SiH(NMe2)3 adsorbed on Si(100)-(2×1), with one F on each dimer atom, undissociated, 0.85 molecules/nm² by r²SCAN+rVV10 => deformation energy of the surface 0.06 eV, deformation energy of the adsorbate 0.06 eV, interaction energy of the deformed adsorbate and surface -0.70 eV, nonlocal dispersion term of the adsorption energy -0.45 eV
antipolar orthorhombic Pbca Hf$_{0.75}$Zr$_{0.25}$O$_2$ with 6.25% uncompensated O vacancies on the O sites, σ = 0, single SQS configuration, Hf$_{24}$Zr$_8$O$_{60}$ by r²SCAN+rVV10 (remark: not checked against measurements) => shortest edge of the pseudocubic cell 5.002 Å, middle edge of the pseudocubic cell 5.024 Å, longest edge of the pseudocubic cell 5.225 Å
Ge(100)-(2×1) with every dimer capped by one OH and one H, the OH groups aligned on one side of the row, adsorbed product of the step O-H* + Si2Cl6 → O-Si(SiCl3)Cl2* + HCl (SiCl3 = trichlorosilyl), at a coverage of 0.78/nm² by r²SCAN on r²SCAN+rVV10 geometries (remark: the product may have lower forms) => shift of the vacuum level by the adsorbate (relative to the adsorbate-free surface) 0.27 eV
a-InGaZnO (In:Ga:Zn = 3:1:1), O atom (bonded to 1 In and 3 Zn at 1.93 to 2.15 Å), pristine, quenched model 6 by r2SCAN (remark: such values missed their lab check; a learned potential made the glass) => quadrupole coupling C_Q of ¹⁷O -1.52 MHz, field-gradient asymmetry η 0.47